DFT results

interstitial hydrogen in amorphous indium gallium oxide (In:Ga = 1:1), 180-atom supercell, sample 2, E$_{F}$ at the CBM, referenced to ½H$_{2}$ by HSE06 (relaxed in HSE06) (remark: a learned potential made the glass; the activation energy is too high, to judge by measurements) => E$_{f}$ + E$_{m}$ (lowest formation energy, long-range migration barrier), q = +1 0.27 eV